Pa2N3F [P4_2/mcm, #132] by HSE06 -> calculated bandgap energy 2.59 eV